DFT results

Compound, Space group, Method, Result, experiment
V, Im-3m, r2SCAN, D_calc 6.38 g/cm³; energy above the lowest-energy combination of other phases 0 meV atom⁻¹; cohesive energy of the solid 4.67 eV atom⁻¹; Fermi-level density of states 1.67 per eV per atom, "density = 6.1 g/cm³ (bcc), cohesive energy = 514.2 kJ/mol, or 5.329 eV per atom"
Sr₉Bi₃N₂, P3̄m1, r2SCAN+rVV10, D_calc 5.48 g/cm³; energy above the lowest-energy combination of other phases 46 meV atom⁻¹; cohesive energy of the solid 3.44 eV atom⁻¹; Fermi-level density of states 0.22 per eV per atom, -
NbPd₆In, P4/mmm, r2SCAN, D_calc 11.19 g/cm³; energy above the lowest-energy combination of other phases 51 meV atom⁻¹; cohesive energy of the solid 4.62 eV atom⁻¹; Fermi-level density of states 0.30 per eV per atom, -
ordered SrSe₀.₂₅S₀.₇₅, C2/m, r2SCAN, D_calc 3.84 g/cm³; energy above the lowest-energy combination of other phases 6 meV atom⁻¹; cohesive energy of the solid 4.76 eV atom⁻¹, -